Calculated properties

Within PBEsol on HSE06 geometries, the S_N–C_N center in AlN (aluminum nitride) (charge +1, spin 1/2, about Cs symmetry, nucleus: Al with 3 N at 1.88 to 1.90 Å and 1 C at 1.94 Å, 1.94 Å from the atom with the most spin, mean of 2 alike) (remark: the isotropic part lacks core polarization) is found to have an isotropic ²⁷Al hyperfine coupling a of -22.2 MHz and an axial ²⁷Al hyperfine coupling b (A∥ = a + 2b) of 0.38 MHz.
The Sn_Hf–Al_Hf center in baddeleyite-type hafnia (charge 0, spin 1/2, about C1 symmetry, nucleus: Al with 6 O at 1.85 to 2.11 Å, part of the defect, 2.11 Å from the atom with the most spin) was studied in DFT-HSE06 (remark: a lower, rearranged state exists; the isotropic part lacks core polarization), where its isotropic ²⁷Al hyperfine coupling a equals -14.8 MHz and its axial ²⁷Al hyperfine coupling b (A∥ = a + 2b) equals 0.87 MHz.
The Si_Al–La_Al center in α-aluminum oxide (charge 0, spin 1/2, about C1 symmetry, nucleus: Al with 6 O at 1.71 to 2.05 Å, 3.91 Å from the atom with the most spin) was studied in DD-PBE0 on HSE06 geometries (remark: this charge is never the stable one; the isotropic part lacks core polarization), where its isotropic ²⁷Al hyperfine coupling a equals 47.4 MHz and its axial ²⁷Al hyperfine coupling b (A∥ = a + 2b) equals 2.68 MHz.
The Hf_Si–Al_Si center in α-quartz silicon dioxide (charge 0, spin 1/2, about C1 symmetry, nucleus: Al with 4 O at 1.68 to 1.79 Å, part of the defect, 1.79 Å from the atom with the most spin) was studied in r²SCAN on HSE06 geometries (remark: HSE06, which gave the structure, may spread the hole too far; the isotropic part lacks core polarization), where its isotropic ²⁷Al hyperfine coupling a equals -27.7 MHz and its axial ²⁷Al hyperfine coupling b (A∥ = a + 2b) equals 0.50 MHz.
Within r²SCAN on HSE06 geometries, Al on Hf's site next to W on Hf's site in HfZrO4 (space group Pc) (polar orthorhombic phase, Hf and Zr in alternate (001) planes, charge -1, spin 1, about C1 symmetry, nucleus: Al with 6 O at 1.89 to 2.13 Å, part of the defect, 3.72 Å from the atom with the most spin) (remark: the isotropic part lacks core polarization) is found to have an isotropic ²⁷Al hyperfine coupling a of 4.29 MHz and an axial ²⁷Al hyperfine coupling b (A∥ = a + 2b) of 0.55 MHz.
The Vac_Mg–Al_Mg center in MgO (magnesia) (charge 0, spin 1/2, about Cs symmetry, nucleus: Al with 6 O at 1.91 to 2.06 Å, part of the defect, 3.58 Å from the atom with the most spin) was studied in PBEsol on HSE06 geometries (remark: HSE06, which gave the structure, may spread the hole too far; its structure isn't quite that of the measured centre; the isotropic part lacks core polarization), where its isotropic ²⁷Al hyperfine coupling a equals -1.61 MHz and its axial ²⁷Al hyperfine coupling b (A∥ = a + 2b) equals 0.23 MHz.
Al on Zr's site next to Cl on O's site in monoclinic ZrO2 (space group P21/c) (charge -1, spin 1/2, on the O site with 3 Zr at a mean 2.09 Å, about C1 symmetry, nucleus: Al with 5 O at 1.82 to 2.03 Å and 1 Cl at 2.33 Å, part of the defect, 4.64 Å from the atom with the most spin) was studied in DD-PBE0 on HSE06 geometries (remark: the isotropic part lacks core polarization), where its isotropic ²⁷Al hyperfine coupling a equals -0.28 MHz and its axial ²⁷Al hyperfine coupling b (A∥ = a + 2b) equals 0.07 MHz.